Computed values

Crystal  Method  Barrier height Φ_Bn [eV]
titanium nitride (001) bonded to lanthanum oxyorthosilicate (−101)  r²SCAN+rVV10 with HSE06 band edges  1.73